First-principles data

ωB97M-V//r2SCAN+rVV10 run on β-ZrF₄(100) plus one ZrF₄ formula unit, reaction Zr(HCOO)2* + F* + HCOOH(g) → Zr(HCOO)3* + HF(g) at the added Zr atom (originally bonded to 6 F), 1.54 nm² surface cell (remark: not checked against measurements) finished: reaction energy of the ligand's uptake = -0.09 eV